Formula; System; Functional; Remark; Initial-state chemical shift of the Ga 1s binding energy from its mean in the defect-free film [eV]; Ga 1s binding energy shift in the initial-state approximation, relative to the same atom without the defect [eV]
non-crystalline InGaZnO4 formed by cooling at 3 kelvin per picosecond; "Ga atom (bonded to 4 O; 2.72 Å from the defect) at an O vacancy (charge +2; the missing O was bonded to 1 In and 2 Ga; nearest metals Ga at 2.2 Å, In at 2.5 Å, Ga at 2.7 Å, Ga at 3.2 Å and In at 3.7 Å)"; r²SCAN; "not checked against measurements; a learned potential made the glass; includes a lasting rearrangement of the glass; without the cell's charged background, about 0.2 eV higher per unit of positive charge; with the core hole its sign may differ"; 0.29; 0.34
Ga2O3 (amorphous); "Ga atom (with a share of the trapped electrons; neighbours O at 1.90, 1.95 and 2.06 Å; nearest metal Ga at 2.63 Å; 1.64 Å from the defect) at an O vacancy (charge 0; the missing O was bonded to 2 Ga; nearest metals Ga at 1.3 Å, Ga at 1.6 Å, Ga at 3.0 Å, Ga at 3.5 Å and Ga at 3.7 Å)"; r²SCAN; "not checked against measurements; a learned potential made the glass; includes a lasting rearrangement of the glass; with the core hole its sign may differ"; 0.69; 0.50
amorphous multicomponent oxide with In, Ga and Zn cations in a mole ratio of 1:2:1; "Ga atom (neighbours O at 1.86, 1.94, 1.97 and 2.14 Å; H at 1.61 Å; nearest metal Ga at 2.94 Å; 1.61 Å from the defect) at an O vacancy holding one H (charge +1; as H on metal; the missing O was bonded to 3 Ga; nearest metals Ga at 1.9 Å, Ga at 2.3 Å, Ga at 2.3 Å, Zn at 2.5 Å and Ga at 3.4 Å)"; r²SCAN; "not checked against measurements; a learned potential made the glass; without the cell's charged background, about 0.2 eV higher per unit of positive charge; with the core hole its sign may differ"; -0.13; 0.08
amorphous multicomponent oxide with In, Ga and Zn cations in a mole ratio of 1:3:2; "Ga atom (bonded to 4 O; 3.42 Å from the defect) at an O vacancy (charge +2; the missing O was bonded to 3 Ga; nearest metals Ga at 1.7 Å, Ga at 1.9 Å, Zn at 3.1 Å, Zn at 3.3 Å and Ga at 3.4 Å)"; r²SCAN; "not checked against measurements; a learned potential made the glass; includes a lasting rearrangement of the glass; without the cell's charged background, about 0.2 eV higher per unit of positive charge; with the core hole its sign may differ"; -0.27; -0.33